Simulation summary

pristine Si₀.₅Ge₀.₅(100) with buckled dimers in a p(2×2) arrangement, surface Si atom (bonded to 2 Si and Ge, and to N of the adsorbate; 0.6 Å below the adsorbate-free surface's top heavy atom) beside reacted SiMe2(NMe2)2 (split into C4H12NSi (on Ge and Si) and C2H6N (on Si)), coverage 0.82 per nm² / r2SCAN ΔSCF on r2SCAN+rVV10 geometries (remark: its lab check passed, but had no case like this; one random arrangement of the alloy; other products may be lower) / Si 2p3/2 core-electron binding energy (CEBE) from the adsorbate-free substrate's vacuum level on a scale anchored to one measured line: 104.74 eV / XPS chemical shift of Si 2p3/2 from the substrate component: 0.53 eV / Si 2p3/2 XPS shift due to initial-state effects, measured from the substrate's own peak: 0.37 eV / Si 2p3/2 final-state shift vs. the substrate line: 0.16 eV
bulk CdF2 (Fm-3m), etch reaction CdF2(s) + 2 CH4(g) → Cd(CH3)2(g) + 2 HF(g) / ωB97M-V//r2SCAN+rVV10 (remark: only r2SCAN+rVV10 has a lab check's verdict) / energy of the overall reaction per atom removed: 4.58 eV
tetragonal (P42/nmc) phase of Hf₀.₅Zr₀.₅O₂ doped with Gd on 12.5% of cation sites, with 3.12% of the O sites vacant for charge compensation, clamped to the polar phase's (111) plane at 0% biaxial strain, in its own lowest orientation, one quasi-random Hf14Zr14Gd4O62 cell / PBEsol (remark: not checked against measurements; the tetragonal cell is distorted, and is tetragonal only on average; nearer to cubic than to tetragonal) / minimum pseudocubic lattice parameter: 5.125 angstrom / middle pseudocubic lattice parameter: 5.133 angstrom / largest pseudocubic lattice parameter: 5.150 angstrom
gaseous Ir(NO), name: nitrosyliridium / ωB97M-V//ωB97X-D3(BJ) / Ir 6s weight in the excess-electron MO of the relaxed anion: 39 % / Ir 5d weight in the excess-electron MO of the relaxed anion: 18 % / N 2s weight in the excess-electron MO of the relaxed anion: 9 % / N 2p weight in the excess-electron MO of the relaxed anion: 6 % / O 2p weight in the excess-electron MO of the relaxed anion: 4 % / proportion of the added electron's orbital lying outside the occupied shells of the free atoms at the optimized anion geometry: 24 %
gas-phase reaction HCl + cyclo[NHSiH2NHSiH2] → NH2SiH2NHSiH2Cl, second reactant: a molecular model of a silazane ring of two Si; surface modeled: silicon nitride / transition-state theory with Eckart tunneling on PBE0-D3(BJ)//ωB97X-D3(BJ) (remark: not checked against measurements; a structure keeps a stray imaginary mode) / log10 k at 100 °C (high-pressure limit, k in cm³ molecule⁻¹ s⁻¹): -15.7 / log10 k at 200 °C (high-pressure limit, k in cm³ molecule⁻¹ s⁻¹): -15.2 / log10 k at 300 °C (high-pressure limit, k in cm³ molecule⁻¹ s⁻¹): -14.9 / log10 k at 400 °C (high-pressure limit, k in cm³ molecule⁻¹ s⁻¹): -14.6
zincite (zinc oxide), As_O, neutral, 1 unpaired electron, 1e20 defects/cm³ / HSE06 (partly with r2SCAN force constants) + T-matrix and Boltzmann transport (remark: the same calculation in r2SCAN missed its lab check; leaves out scattering by the defect's spin or reorientation) / average defect scattering rate of 1.5 THz phonons from mass contrast alone: 0.72 ns⁻¹ / average defect scattering rate of 2 THz phonons from mass contrast alone: 2.7 ns⁻¹ / average defect scattering rate of 3 THz phonons from mass contrast alone: 17 ns⁻¹ / average defect scattering rate of 4 THz phonons from mass contrast alone: 9.7 ns⁻¹
InP (space group F-43m) doped with 3.1×10²⁰ cm⁻³ Ge occupying 1.56% of the P sublattice, periodic array of neutral dopants, at the undoped r2SCAN+rVV10 lattice, no spin-orbit coupling / LAK on r2SCAN geometries (remark: not checked against measurements; its carriers are neither clearly free nor bound) / magnetic moment per dopant atom: 0.13 μ_B / magnetic moment of the germanium atom: 0.02 μ_B / spin magnetic moment on the atoms coordinating Ge: 0.01 μ_B
outdiffusion of carbon at the NiSi₂(111) surface with Si termination, 2.0 C atoms/nm², from its most stable site up to 2.58 Å deep to that on the surface / BEEF-vdW + harmonic transition-state theory on rescaled rev-vdW-DF2 geometries and vibrations (remark: not checked against measurements) / base-10 logarithm of the rate constant in s⁻¹ at 200 °C: 9.3 / base-10 logarithm of the rate constant in s⁻¹ at 300 °C: 9.9 / base-10 logarithm of the rate constant in s⁻¹ at 400 °C: 10.4
HfSiO₄ (hafnium silicate) (No. 141), P_Si, net spin 0 μB at charge +1 and 1 μB at charge 0 / HSE06 (remark: one charge is never the lowest (negative U)) / (+/0) thermodynamic transition level above the valence band edge: 6.68 eV / donor ionization energy (+/0): 0.56 eV
the gas-phase dissociation SiF2(NHtBu)⁻ → SiF2⁻ + NHtBu / ωB97M-V//ωB97X-D3(BJ) (remark: not checked against measurements) / reaction energy for dissociation at 0 K: 3.82 eV
Ta (Im-3m), free-standing 1.73 nm diameter [111] nanowire, 37 atoms per repeat / r2SCAN (remark: this method missed its lab check on elements' work functions; magnetic here, unlike the bulk, perhaps spuriously) / electron work function: 4.38 eV
NH₂O⁻ attack on a Si(OSiH₃)F₂-OSiH₃ cluster representing SiO₂ with Si–O bond rupture in aqueous medium, 3 further explicit waters, etchant at 1 mol/L, associative path / ωB97M-V/SMD//B3LYP-D4 (remark: this method missed its lab check) / reactant-complex free energy at 25 °C, referenced to the free reactants: 21.8 kJ mol⁻¹ / first transition-state free energy with respect to infinitely separated reactants (silicon–oxygen bond formation and hydrogen transfer, 25 °C): 26.6 kJ mol⁻¹ / free energy of intermediate 1 (adduct) at 25 °C with respect to the separated reactants: -64.6 kJ mol⁻¹ / ΔG(separated reactants → transition state 2) for forming the Si–O bond at 25 °C: -20.5 kJ mol⁻¹ / Gibbs free energy of the second intermediate (adduct) relative to the separated reactants at 25 °C: -41.9 kJ mol⁻¹ / Gibbs free energy change from the isolated reactants to transition state 3 (silicon–oxygen bond scission) at 25 °C: 5.4 kJ mol⁻¹